Simulation summary

Q: What does HSE06 give for a silver interstitial in diamond cubic Si [Fd-3m, No. 227] (remark: a lower state may be missing; this method missed its lab check)?
A: The maximum stable charge state, q_max is 1 e and the lowest stable charge state is 0.00 e.